Simulation summary

Within band alignment in G0W0 (on r2SCAN's bands), the orthorhombic RbGe₃As₃ (001) surface in Pnma is found to have an IP (G0W0) of 3.22 eV and a G0W0 electron affinity of the most stable surface of 1.86 eV.